Computed values

r2SCAN with a full core hole predicts that an O atom (neighbours Ga at 1.83 Å (which has 4 O), Zn at 1.91 Å (4 O), Zn at 1.97 Å (4 O); 2.53 Å from the defect) at an O vacancy (charge 0; the missing O was bonded to 2 In and 2 Zn; nearest metals In at 1.6 Å, In at 1.9 Å, Zn at 2.4 Å, Zn at 3.1 Å and Ga at 3.6 Å) in amorphous InGaZnO4 with a low mass density of 5.53 g cm⁻³ (broadening of 1 eV, energy axis shifted so the ZnO peak matches experiment) (remark: not checked against measurements; a learned potential made the glass) has a X-ray absorption cross section at the single peak of the oxygen K edge of 1.39 Mb.

HSE gives europium-doped ZrO2, monoclinic P21/c polymorph, 12.5% cation-site substitution, 3.12% of O sites vacant as compensation (fully relaxed, single Zr28Eu4O62 SQS) (remark: not checked against measurements) an ε∞ (mean) of 4.39.

r²SCAN gives the B_Ga–Mn_Ga pair in GaN (charge +1, C1 symmetry, local vibrational mode: the 4th highest of 10, mostly of atoms other than the defect's B, in a phonon gap) a mode kinetic energy fraction on the larger contributor of 2 nearby N atoms of 0.29, a fraction of the mode's kinetic energy on one N atom 1.67 Å from the defect B atom of 0.22, a KE(N)/KE(mode) for N at 1.65 Å from defect B (higher ratio of 2 such atoms) of 0.07, a modal KE fraction (nearby N, lower value of 2) of 0.04, a fractional contribution to the mode's kinetic energy from the smaller contributor of 2 nitrogen atoms 1.65 Å from the defect's boron of 0.04 and a fractional contribution of the defect's boron atom to the kinetic energy of the mode of 0.02.

r²SCAN gives Sb on Ru's site in amorphous Ru50Zr50 (mean over sites) (remark: not checked against measurements; a learned potential made the glass; some hops differ from the host atom's; sites were chosen for an easy hop of the host's atom) an impurity–vacancy binding energy with a neighboring V_Ru (positive values mean attraction) of 0.16 eV.

r²SCAN predicts that Re on Ga's site in beta-Ga2O3 [C2/m] (on the Ga site with 6 O neighbours at a mean 2.00 Å, net spin 1 μB at charge +3 and 2 μB at charge +2) (remark: such values missed their lab check) has a structural relaxation energy of the q = +3 state from the atomic positions of the q = +2 state of 0.85 eV, a Huang-Rhys parameter for charge state +3, from the relaxed geometry of charge state +2 of 19, an energy of the effective phonon mode at charge +3, 1D configuration coordinate for the +3/+2 transition of 36 meV, a structural relaxation energy of the q = +2 state from the atomic positions of the q = +3 state of 0.90 eV, a Huang-Rhys parameter for charge state +2, from the relaxed geometry of charge state +3 of 20 and an energy of the effective phonon mode at charge +2, 1D configuration coordinate for the +3/+2 transition of 37 meV.

DD-PBE0 on HSE06 geometries predicts that As on Ga's site next to Ga on As's site in zinc-blende GaAs [F-43m] (charge -1, spin 1/2, about C3v symmetry, nucleus: Ga with 1 Ga at 2.39 Å and 3 As at 2.47 to 2.50 Å, 4.63 Å from the atom with the most spin, mean of 3 alike) (remark: this charge is never the stable one; rough, as it's sensitive to the k-mesh; the isotropic part lacks core polarization) has an isotropic hf interaction constant a of ⁶⁹Ga of -7.91 MHz and a Ga-69 dipolar hyperfine constant A_dip (A∥ = A_iso + 2A_dip) of 0.50 MHz.

harmonic transition-state theory on optB88-vdW//rev-vdW-DF2 predicts that the step in which adsorbed Ti(CH3)Cl3 and adsorbed AlCl3 react to give adsorbed Ti(CH3)Cl2 and adsorbed AlCl4 on Al-terminated Al3Ti(110) (remark: the same calculation in rev-vdW-DF2 missed its lab check on barriers; further bonds break past the saddle) has a log10 of the forward reaction rate per site in s⁻¹ at unit coverages and 200 °C of 3.9, a log10 of the forward reaction rate per site in s⁻¹ at unit coverages and 300 °C of 5.4, a log10 of the forward reaction rate per site in s⁻¹ at unit coverages and 400 °C of 6.5 and a log₁₀(k_−1/s⁻¹), reverse step, per site with θ = 1 for each reacting adsorbate, T = 300 °C of 11.5.

ωB97X-D3(BJ) predicts that the gas-phase reaction MoO2(acac)2 + SiH3NHSiH3 → MoO(N(SiH3)2)(acac)2(OH) (second reactant: a molecular model of an imide bridge; surface modeled: silicon nitride; acac: acetylacetonate) has a Hirshfeld atomic charge q(Mo) in the product of 0.98 e.

optB88-vdW//rev-vdW-DF2 predicts that the surface reaction CH3OH(ads) → CH3O(ads) + H(ads) on Ir(211) precovered with 1.6 ethylcyclopentadienyl groups per nm² (slab area 1.82 × 10⁻¹⁴ cm² per cell) (remark: the same calculation in rev-vdW-DF2 missed its lab check on clean surfaces' barriers; the clean surface's cell may differ in width) has a change in transition-state energy from the clean surface, with both energies relative to the gas of -0.04 eV.

rev-vdW-DF2 predicts that solid Mn(C2H12B2N)2 (C2H12B2N has SMILES [BH3-][N+]([BH3-])(C)C) (molecular solid, space group: I-42d, formula units per primitive cell: 4) (remark: this method missed its lab check on differences between like compounds; this functional's sublimation energies depend on the pseudopotentials) has an electronic sublimation energy (no vibrational corrections) of 99.6 kJ mol⁻¹, a ΔH_sub(298 K) of 95.6 kJ mol⁻¹, an energy cost of breaking up the lattice into free molecules without geometry relaxation of 100.7 kJ mol⁻¹ and an energy change on relaxing an isolated molecule from its crystal geometry of -1.1 kJ mol⁻¹.

r²SCAN gives Mg on Hf's site next to Sn on Hf's site in monoclinic HfO2 [P21/c] (charge -2, atom: Mg with 7 O at 2.01 to 2.51 Å, part of the defect) a Mg Bader charge q (ground state) of 1.71 e.

rev-vdW-DF2 gives an ordered monolayer of the amine C10H6F17N (R-NH2 → RNH2*, R = 1H,1H,2H,2H-perfluorodecyl) on pristine Ti(0001) (molecules packed at 2.69 per nm², 1 to a cell) (remark: not checked against measurements; r2SCAN+rVV10's magnetism here may be an artefact) a WF of the uncoated surface of 4.56 eV.